Hf5ZrN6 [P2/m], neutral O interstitial, 24-atom cell, from the pure elements; vdW-DF2 (remark: doubtful: it includes the strain energy of another functional's geometry); formation energy: 0.91 eV